Relaxed structures from a DFT study of CH3OH adsorbed on Mo(110) precovered with 1.7 C6H6 per nm²

They can include metastable forms and reference structures, such as a clean host or a free molecule. Learned potentials proposed many of the starting structures, and made any amorphous part.

A slab (C19H22Mo100O), relaxed in rev-vdW-DF2 with the first 50 atoms held:
142
Lattice="13.6343 0 0 -4.5448 12.8545 0 0 0 25" pbc="T T F"
Mo 0 0 6
Mo 2.727 0 6
Mo 5.454 0 6
Mo 8.181 0 6
Mo 10.907 0 6
Mo -0.909 2.571 6
Mo 1.818 2.571 6
Mo 4.545 2.571 6
Mo 7.272 2.571 6
Mo 9.998 2.571 6
Mo -1.818 5.142 6
Mo 0.909 5.142 6
Mo 3.636 5.142 6
Mo 6.363 5.142 6
Mo 9.089 5.142 6
Mo -2.727 7.713 6
Mo 0 7.713 6
Mo 2.727 7.713 6
Mo 5.454 7.713 6
Mo 8.181 7.713 6
Mo -3.636 10.284 6
Mo -0.909 10.284 6
Mo 1.818 10.284 6
Mo 4.545 10.284 6
Mo 7.272 10.284 6
Mo 0.909 1.286 8.226
Mo 3.636 1.286 8.226
Mo 6.363 1.286 8.226
Mo 9.089 1.286 8.226
Mo 11.816 1.286 8.226
Mo 0 3.856 8.226
Mo 2.727 3.856 8.226
Mo 5.454 3.856 8.226
Mo 8.181 3.856 8.226
Mo 10.907 3.856 8.226
Mo -0.909 6.427 8.226
Mo 1.818 6.427 8.226
Mo 4.545 6.427 8.226
Mo 7.272 6.427 8.226
Mo 9.999 6.427 8.226
Mo -1.818 8.998 8.226
Mo 0.909 8.998 8.226
Mo 3.636 8.998 8.226
Mo 6.363 8.998 8.226
Mo 9.089 8.998 8.226
Mo -2.727 11.569 8.226
Mo 0 11.569 8.226
Mo 2.727 11.569 8.226
Mo 5.454 11.569 8.226
Mo 8.181 11.569 8.226
Mo -0.905 2.561 10.447
Mo 1.816 2.577 10.441
Mo 4.557 2.55 10.449
Mo 7.261 2.568 10.432
Mo 6.39 5.139 10.448
Mo 9.09 5.148 10.431
Mo -2.725 7.713 10.437
Mo 2.729 7.711 10.431
Mo -0.906 10.294 10.434
Mo 4.538 10.289 10.441
Mo 6.36 12.85 10.443
Mo 8.178 0.003 10.485
Mo 9.995 2.58 10.475
Mo 3.658 5.134 10.458
Mo 11.798 5.139 10.461
Mo 0.897 5.16 10.458
Mo -0.012 7.733 10.461
Mo 5.443 7.721 10.453
Mo 8.179 7.71 10.468
Mo -3.627 10.275 10.457
Mo 1.813 10.273 10.48
Mo 7.253 10.293 10.453
Mo -1.806 12.85 10.473
Mo 0.917 12.841 10.459
Mo 9.087 12.847 10.453
Mo 0.91 1.297 12.604
Mo 3.613 1.322 12.563
Mo 9.146 1.314 12.578
Mo 11.836 1.292 12.592
Mo 0.027 3.827 12.6
Mo 10.968 3.844 12.578
Mo 2.69 3.852 12.579
Mo 1.823 6.409 12.572
Mo 4.511 6.402 12.553
Mo 7.228 6.42 12.577
Mo 0.883 8.963 12.552
Mo 6.376 8.984 12.646
Mo 9.044 9.025 12.592
Mo -2.744 11.583 12.578
Mo 2.727 11.572 12.639
Mo 8.228 11.583 12.575
Mo 6.356 1.325 12.724
Mo 5.42 3.875 12.723
Mo 8.184 3.864 12.659
Mo -0.874 6.402 12.735
Mo 10.027 6.426 12.665
Mo -1.827 8.991 12.671
Mo 3.626 8.969 12.709
Mo -0.022 11.569 12.657
Mo 5.461 11.58 12.729
C 7.993 2.248 14.61
C 10.192 8.152 14.599
C 7.01 4.517 14.735
H 0.771 12.571 14.737
C 8.18 3.68 14.837
C 11.263 5.934 14.843
C 5.141 8.918 14.791
C 5.975 10.108 14.806
C 3.105 10.331 14.766
C 3.946 11.528 14.764
C 6.683 1.633 14.896
H 8.877 1.636 14.895
C 5.537 2.514 14.891
C 5.669 3.954 14.897
C -1.06 6.556 14.926
C 10.059 6.718 14.85
C -0.983 8.007 14.867
C -2.165 8.813 14.859
H 9.295 8.76 14.856
C 3.71 9.032 14.925
C 5.377 11.411 14.938
H 7.113 5.574 15.036
O 0.198 11.8 14.998
H 5.588 7.98 15.132
H 2.078 10.438 15.124
H 3.502 12.444 15.15
H 11.203 4.889 15.172
H -0.046 8.464 15.208
H 7.006 10.007 15.155
H 4.586 2.122 15.265
H 9.084 4.042 15.329
H 9.162 6.333 15.339
H -2.16 9.804 15.311
H 4.895 4.549 15.385
H -0.249 6.003 15.403
H 3.15 8.23 15.407
H 5.924 12.203 15.449
H 2.99 0.007 15.49
H 6.663 0.79 15.598
C -0.785 12.23 15.967
H -1.254 11.327 16.374
H -0.286 12.775 16.782

A slab (C19H22Mo100O), relaxed in rev-vdW-DF2 with the first 50 atoms held:
142
Lattice="13.6343 0 0 -4.5448 12.8545 0 0 0 25" pbc="T T F"
Mo 0 0 6
Mo 2.727 0 6
Mo 5.454 0 6
Mo 8.181 0 6
Mo 10.907 0 6
Mo -0.909 2.571 6
Mo 1.818 2.571 6
Mo 4.545 2.571 6
Mo 7.272 2.571 6
Mo 9.998 2.571 6
Mo -1.818 5.142 6
Mo 0.909 5.142 6
Mo 3.636 5.142 6
Mo 6.363 5.142 6
Mo 9.089 5.142 6
Mo -2.727 7.713 6
Mo 0 7.713 6
Mo 2.727 7.713 6
Mo 5.454 7.713 6
Mo 8.181 7.713 6
Mo -3.636 10.284 6
Mo -0.909 10.284 6
Mo 1.818 10.284 6
Mo 4.545 10.284 6
Mo 7.272 10.284 6
Mo 0.909 1.286 8.226
Mo 3.636 1.286 8.226
Mo 6.363 1.286 8.226
Mo 9.089 1.286 8.226
Mo 11.816 1.286 8.226
Mo 0 3.856 8.226
Mo 2.727 3.856 8.226
Mo 5.454 3.856 8.226
Mo 8.181 3.856 8.226
Mo 10.907 3.856 8.226
Mo -0.909 6.427 8.226
Mo 1.818 6.427 8.226
Mo 4.545 6.427 8.226
Mo 7.272 6.427 8.226
Mo 9.999 6.427 8.226
Mo -1.818 8.998 8.226
Mo 0.909 8.998 8.226
Mo 3.636 8.998 8.226
Mo 6.363 8.998 8.226
Mo 9.089 8.998 8.226
Mo -2.727 11.569 8.226
Mo 0 11.569 8.226
Mo 2.727 11.569 8.226
Mo 5.454 11.569 8.226
Mo 8.181 11.569 8.226
Mo 2.726 0.009 10.44
Mo 8.193 0.006 10.434
Mo 4.538 2.561 10.442
Mo 6.37 5.138 10.433
Mo 0.005 7.706 10.432
Mo 2.712 7.724 10.447
Mo 8.18 7.708 10.424
Mo -3.633 10.292 10.44
Mo 1.818 10.279 10.444
Mo 1.812 2.571 10.466
Mo 7.252 2.57 10.457
Mo 9.977 2.579 10.464
Mo 12.707 2.576 10.451
Mo -1.811 5.137 10.454
Mo 0.922 5.147 10.459
Mo 3.647 5.136 10.458
Mo 9.097 5.15 10.472
Mo 5.449 7.724 10.479
Mo 10.902 7.713 10.474
Mo -0.907 10.284 10.481
Mo 4.534 10.3 10.454
Mo 7.283 10.259 10.458
Mo 0.921 12.849 10.476
Mo 6.384 12.833 10.465
Mo -4.525 12.851 10.454
Mo 0.888 1.3 12.587
Mo 3.634 1.29 12.576
Mo 6.385 1.29 12.578
Mo 9.09 1.265 12.57
Mo 11.807 1.302 12.56
Mo 2.716 3.845 12.596
Mo 0.025 3.875 12.58
Mo -0.892 6.431 12.589
Mo 1.829 6.406 12.588
Mo 4.511 6.436 12.579
Mo 10.037 6.405 12.571
Mo -1.782 8.943 12.59
Mo 6.368 9.017 12.571
Mo -0.033 11.62 12.588
Mo 5.447 11.571 12.58
Mo 8.204 3.823 12.727
Mo 10.945 3.838 12.703
Mo 5.456 3.862 12.682
Mo 7.294 6.399 12.658
Mo 0.931 9.001 12.7
Mo 3.669 8.98 12.748
Mo 9.089 9.007 12.663
Mo -2.742 11.563 12.7
Mo 2.726 11.565 12.691
Mo 8.157 11.587 12.746
C 5.667 5.619 14.605
C -2.995 9.732 14.615
C 1.179 10.834 14.623
C 6.654 3.365 14.845
C 6.971 6.242 14.844
C 8.185 9.956 14.825
C 3.634 10.617 14.846
C 7.99 3.938 14.914
C 5.487 4.195 14.872
C 8.122 5.384 14.851
H 4.785 6.25 14.859
C 2.186 8.585 14.9
H -2.125 9.088 14.87
C 9.341 9.106 14.855
C 3.518 9.164 14.933
C 1.011 9.403 14.885
C -2.823 11.16 14.885
C 8.306 11.406 14.93
H 0.304 11.472 14.875
C 2.473 11.457 14.882
C -3.995 11.983 14.895
O 11.152 4.003 15.006
H 11.874 4.677 14.952
H 7.224 9.529 15.146
H 0.652 0.162 15.242
H 6.548 2.324 15.179
H 9.08 5.793 15.192
H 2.085 7.55 15.245
H 4.588 11.055 15.169
H 4.564 3.833 15.327
H 7.023 7.217 15.335
H 9.289 8.123 15.327
H 2.529 12.447 15.337
H 8.78 3.369 15.403
H 4.313 8.61 15.44
H 0.105 9.038 15.371
H -1.917 11.519 15.375
H 7.506 11.966 15.418
H 12.527 2.523 15.587
H 10.789 2.137 15.776
C 11.545 2.925 15.887
H 11.57 3.29 16.925

A slab (C19H22Mo100O), relaxed in rev-vdW-DF2 with the first 50 atoms held:
142
Lattice="13.6343 0 0 -4.5448 12.8545 0 0 0 25" pbc="T T F"
Mo 0 0 6
Mo 2.727 0 6
Mo 5.454 0 6
Mo 8.181 0 6
Mo 10.907 0 6
Mo -0.909 2.571 6
Mo 1.818 2.571 6
Mo 4.545 2.571 6
Mo 7.272 2.571 6
Mo 9.998 2.571 6
Mo -1.818 5.142 6
Mo 0.909 5.142 6
Mo 3.636 5.142 6
Mo 6.363 5.142 6
Mo 9.089 5.142 6
Mo -2.727 7.713 6
Mo 0 7.713 6
Mo 2.727 7.713 6
Mo 5.454 7.713 6
Mo 8.181 7.713 6
Mo -3.636 10.284 6
Mo -0.909 10.284 6
Mo 1.818 10.284 6
Mo 4.545 10.284 6
Mo 7.272 10.284 6
Mo 0.909 1.286 8.226
Mo 3.636 1.286 8.226
Mo 6.363 1.286 8.226
Mo 9.089 1.286 8.226
Mo 11.816 1.286 8.226
Mo 0 3.856 8.226
Mo 2.727 3.856 8.226
Mo 5.454 3.856 8.226
Mo 8.181 3.856 8.226
Mo 10.907 3.856 8.226
Mo -0.909 6.427 8.226
Mo 1.818 6.427 8.226
Mo 4.545 6.427 8.226
Mo 7.272 6.427 8.226
Mo 9.999 6.427 8.226
Mo -1.818 8.998 8.226
Mo 0.909 8.998 8.226
Mo 3.636 8.998 8.226
Mo 6.363 8.998 8.226
Mo 9.089 8.998 8.226
Mo -2.727 11.569 8.226
Mo 0 11.569 8.226
Mo 2.727 11.569 8.226
Mo 5.454 11.569 8.226
Mo 8.181 11.569 8.226
Mo 0.012 0.005 10.446
Mo 9.998 2.55 10.433
Mo 4.549 2.567 10.437
Mo -1.808 5.131 10.433
Mo 6.383 5.15 10.448
Mo 0.902 5.154 10.435
Mo 1.83 10.275 10.449
Mo 7.282 10.278 10.447
Mo -1.818 12.843 10.438
Mo 5.442 0.004 10.459
Mo 8.163 0.011 10.457
Mo 1.814 2.57 10.472
Mo 7.265 2.588 10.461
Mo 12.71 2.568 10.46
Mo 3.653 5.137 10.455
Mo 9.105 5.129 10.469
Mo -2.727 7.709 10.487
Mo -0.003 7.709 10.464
Mo 2.72 7.717 10.466
Mo 5.447 7.705 10.451
Mo 8.167 7.716 10.457
Mo -3.636 10.292 10.457
Mo -0.893 10.273 10.473
Mo 4.559 10.283 10.463
Mo 6.382 12.842 10.47
Mo 0.049 11.59 12.543
Mo 0.934 1.257 12.567
Mo 9.107 1.268 12.562
Mo 11.845 1.28 12.592
Mo 8.188 3.822 12.591
Mo 2.719 3.897 12.582
Mo 1.838 6.423 12.577
Mo 4.545 6.448 12.578
Mo 7.28 6.417 12.576
Mo 9.966 6.416 12.587
Mo 3.607 9.007 12.596
Mo -1.801 9.057 12.604
Mo 2.752 11.533 12.599
Mo -2.705 11.582 12.577
Mo 5.41 11.594 12.608
Mo 3.665 1.283 12.688
Mo 6.394 1.267 12.743
Mo 0.05 3.823 12.737
Mo 10.894 3.835 12.68
Mo 5.46 3.858 12.68
Mo -0.888 6.338 12.699
Mo 0.923 8.952 12.663
Mo 6.385 9.004 12.684
Mo 8.187 11.552 12.687
Mo 9.146 8.972 12.753
C 3.902 3.148 14.606
C 11.072 5.461 14.567
O -0.468 8.93 14.556
C 6.581 10.777 14.618
H -0.605 7.945 14.711
C 6.358 2.932 14.83
C 12.032 3.187 14.782
C -0.103 5.181 14.848
H 10.194 6.096 14.836
C 4.908 0.904 14.907
C 6.237 1.483 14.935
C 3.73 1.717 14.871
C -0.255 3.742 14.911
H 3.023 3.785 14.855
C 5.195 3.775 14.867
C 10.875 4.04 14.857
C -1.248 6.087 14.87
C 7.597 8.535 14.879
C 8.925 9.126 14.94
C 6.42 9.348 14.878
C 9.036 10.575 14.876
H 5.692 11.401 14.868
C 7.872 11.411 14.878
H 11.906 2.141 15.103
H 7.312 3.368 15.157
H 0.845 5.581 15.225
H 7.504 7.492 15.205
H -3.65 11.016 15.207
H 2.815 1.358 15.348
H 9.957 3.685 15.328
H 5.248 4.765 15.323
H 5.494 8.974 15.319
H 7.913 12.398 15.341
H 0.274 12.727 15.258
H 7.042 0.919 15.41
H 0.51 3.152 15.421
H 9.724 8.561 15.428
H -0.72 10.746 15.477
H -1.27 6.799 15.715
C -0.522 9.71 15.78
H 0.442 9.634 16.302
H -1.346 9.342 16.409

A slab (C19H22Mo100O), relaxed in rev-vdW-DF2 with the first 50 atoms held:
142
Lattice="13.6343 0 0 -4.5448 12.8545 0 0 0 25" pbc="T T F"
Mo 0 0 6
Mo 2.727 0 6
Mo 5.454 0 6
Mo 8.181 0 6
Mo 10.907 0 6
Mo -0.909 2.571 6
Mo 1.818 2.571 6
Mo 4.545 2.571 6
Mo 7.272 2.571 6
Mo 9.998 2.571 6
Mo -1.818 5.142 6
Mo 0.909 5.142 6
Mo 3.636 5.142 6
Mo 6.363 5.142 6
Mo 9.089 5.142 6
Mo -2.727 7.713 6
Mo 0 7.713 6
Mo 2.727 7.713 6
Mo 5.454 7.713 6
Mo 8.181 7.713 6
Mo -3.636 10.284 6
Mo -0.909 10.284 6
Mo 1.818 10.284 6
Mo 4.545 10.284 6
Mo 7.272 10.284 6
Mo 0.909 1.286 8.226
Mo 3.636 1.286 8.226
Mo 6.363 1.286 8.226
Mo 9.089 1.286 8.226
Mo 11.816 1.286 8.226
Mo 0 3.856 8.226
Mo 2.727 3.856 8.226
Mo 5.454 3.856 8.226
Mo 8.181 3.856 8.226
Mo 10.907 3.856 8.226
Mo -0.909 6.427 8.226
Mo 1.818 6.427 8.226
Mo 4.545 6.427 8.226
Mo 7.272 6.427 8.226
Mo 9.999 6.427 8.226
Mo -1.818 8.998 8.226
Mo 0.909 8.998 8.226
Mo 3.636 8.998 8.226
Mo 6.363 8.998 8.226
Mo 9.089 8.998 8.226
Mo -2.727 11.569 8.226
Mo 0 11.569 8.226
Mo 2.727 11.569 8.226
Mo 5.454 11.569 8.226
Mo 8.181 11.569 8.226
Mo -0.917 2.59 10.449
Mo 4.559 2.573 10.437
Mo 10.007 2.565 10.444
Mo 0.91 5.122 10.447
Mo 2.736 7.711 10.437
Mo -3.629 10.28 10.436
Mo -0.924 10.291 10.444
Mo 4.561 10.284 10.447
Mo -1.812 12.85 10.439
Mo 3.635 12.836 10.447
Mo 5.449 0.013 10.46
Mo 13.63 0.005 10.474
Mo 1.837 2.565 10.466
Mo 7.288 2.558 10.469
Mo 3.619 5.143 10.462
Mo 9.101 5.128 10.468
Mo -1.822 5.155 10.462
Mo 6.346 5.152 10.457
Mo -2.718 7.709 10.465
Mo 0.012 7.703 10.463
Mo 5.448 7.727 10.454
Mo 8.197 7.699 10.451
Mo 1.815 10.287 10.476
Mo 7.279 10.276 10.462
Mo 6.349 12.852 10.456
Mo 0.9 1.318 12.579
Mo 6.373 1.26 12.592
Mo 5.472 3.838 12.566
Mo 0.017 3.857 12.57
Mo 2.765 3.86 12.591
Mo 8.133 3.87 12.607
Mo -0.911 6.43 12.577
Mo 7.301 6.419 12.571
Mo -1.801 8.997 12.586
Mo 0.871 9.003 12.588
Mo 6.396 8.976 12.586
Mo 9.106 9.022 12.568
Mo 8.201 11.539 12.573
Mo 2.752 11.564 12.561
Mo 5.472 11.553 12.588
Mo 11.859 1.247 12.738
Mo 3.641 1.28 12.684
Mo 9.101 1.278 12.678
Mo 10.908 3.819 12.686
Mo 1.831 6.425 12.679
Mo 4.58 6.413 12.746
Mo 9.997 6.431 12.679
Mo 3.66 8.975 12.686
Mo -2.69 11.565 12.695
Mo 0.032 11.546 12.751
C 2.087 0.571 14.619
C 9.295 2.985 14.617
C 2.001 8.161 14.607
C 4.545 0.357 14.83
C 10.295 0.73 14.83
C 3.017 5.919 14.848
H 1.207 1.207 14.866
C 3.381 1.198 14.873
C 11.629 1.313 14.927
C 9.123 1.557 14.868
C 11.745 2.758 14.888
H 8.409 3.614 14.87
C 10.595 3.607 14.871
C 4.344 6.515 14.937
C 1.837 6.734 14.869
H 10.572 7.559 14.914
C 4.453 7.961 14.9
H 1.106 8.78 14.852
C 3.291 8.798 14.871
C -1.449 11.183 14.914
C -0.118 11.76 14.94
C -2.625 11.995 14.88
O 10.05 6.723 15.003
H 5.65 12.538 15.15
H 5.499 0.796 15.156
H -0.938 3.189 15.221
H 2.924 4.876 15.178
H 5.397 8.399 15.242
H 8.206 1.185 15.326
H 3.438 2.187 15.331
H 10.653 4.603 15.31
H 0.917 6.359 15.321
H 3.329 9.787 15.333
H -1.546 10.147 15.257
H -3.547 11.628 15.337
H 12.414 0.734 15.418
H 5.145 5.941 15.41
H 0.68 11.209 15.442
H 8.323 7.789 15.561
H 8.309 6.019 15.825
C 8.925 6.926 15.889
H 9.289 7.067 16.918
